MgTa₂O₆ (P4₂/mnm, No. 136), +3% strain along the [110] axis, no transverse cell relaxation by r2SCAN+SOC → conduction-band effective mass 1.72 m_e
Fr2AsOF5 (I4mm) by HSE06 → atomic volume 23 Å^3/atom
Y₂Mo₂O₇ (Fd3̄m, No. 227), under 5 GPa pressure by PBEsol+DMFT → long-time d-shell moment in the paramagnet (maximum over sites) 1.638 μB, highest instantaneous on-site magnetic moment of the d electrons 2.131 μB, quasiparticle mass enhancement factor m*/mb 3.872
K2NiF4-type Ba₂ZrO₄, ε_[001] = +3%, uniaxial by LAK → calculated smallest direct gap 4.013 eV